{"compound": "LiBe2BO4", "space_group": "Pmn21", "system": "(010) surface", "method": "DFT-r2SCAN", "IP [eV]": 6.19}
{"compound": "Ni8PtGa18S36", "space_group": "C2/m", "system": "(001) surface", "method": "r2SCAN+rVV10", "IP [eV]": 4.07}
{"compound": "BaUO4", "space_group": "Pbcm", "system": "(102) surface", "method": "r2SCAN+rVV10", "IP [eV]": 5.76}
{"compound": "Na₃BO₄(102) surface", "space_group": "P2₁/c, No. 14", "method": "DFT-r2SCAN", "IP [eV]": 3.87}
{"compound": "BaScGe(001) surface", "space_group": "I4/mmm, No. 139", "method": "DFT-r2SCAN", "IP [eV]": 1.86}
{"compound": "LiCaAlN₂(104) surface", "space_group": "P2₁/c, No. 14", "method": "DFT-r2SCAN", "IP [eV]": 3.40}
{"compound": "SnSi₂O₅(001) surface", "space_group": "P2₁/c, No. 14", "method": "DFT-r2SCAN", "IP [eV]": 5.43}
{"compound": "Dy₇InI₈Cl₁₆(101) surface", "space_group": "P2, No. 3", "method": "r2SCAN+rVV10", "remark": "4f levels left out", "IP [eV]": 7.32}
{"compound": "InP3N6", "space_group": "I-42d", "system": "(110) surface", "method": "DFT-r2SCAN", "IP [eV]": 6.46}
{"compound": "alpha-Cs2MoO4", "space_group": "Pnma", "system": "(001) surface", "method": "DFT-r2SCAN", "IP [eV]": 5.71}
{"compound": "Mg₂CdBeS₄(010) surface", "space_group": "Pmn2₁, No. 31", "method": "r2SCAN+rVV10", "IP [eV]": 6.81}
{"compound": "K₂MgCl₄(100) surface", "space_group": "Fd-3m, No. 227", "method": "r2SCAN+rVV10", "IP [eV]": 7.18}
{"compound": "Sr2Al2S5", "space_group": "P41212", "system": "(100) surface", "method": "DFT-r2SCAN", "IP [eV]": 5.56}
{"compound": "BaCaTi₂O₆(010) surface", "space_group": "Pmc2₁, No. 26", "method": "DFT-r2SCAN", "IP [eV]": 6.29}
{"compound": "LiMg₅Ti₁₂O₃₀(010) surface", "space_group": "Amm2, No. 38", "method": "DFT-r2SCAN", "IP [eV]": 6.61}
{"compound": "cassiterite (tin dioxide)", "system": "(110) facet", "method": "DFT-r2SCAN", "IP [eV]": 7.68, "experiment": "SnO2 (P42/mnm): ionisation energy = 7.9 eV (valence band maximum relative to vacuum)"}